DFT results

At the HSE06 on r2SCAN geometries level, a Zn atom (bonded to 4 O; 3.27 Å from the defect) at interstitial H (charge +1; as a hydroxyl; nearest metals Zn at 2.4 Å, Ga at 2.5 Å, Zn at 2.7 Å, Zn at 3.3 Å and Zn at 3.3 Å) in amorphous InGaZnO4 of low density (4.75 g/cm³) (remark: such values missed their lab check; a learned potential made the glass; includes a lasting rearrangement of the glass) shows a quadrupole coupling C_Q of ⁶⁷Zn of 16.9 MHz.
At the rev-vdW-DF2 level, the band of the Si-C stretch of CH2 bonded to C and Si (mixed with the skeletal bend at Si bonded to C, two Cl and O; symmetric Si-O stretch of O bonded to two Si; one mode per cell) at the reacting site after the step O-H* + Si(nPr)Cl3 → O-Si(nPr)Cl2* + HCl on α-cristobalite SiO2(101) with 4.9 single silanols per nm² (1.6 nm² cell) (remark: the product may have lower forms) shows a mean length of the stretching bonds of 1.853 Å.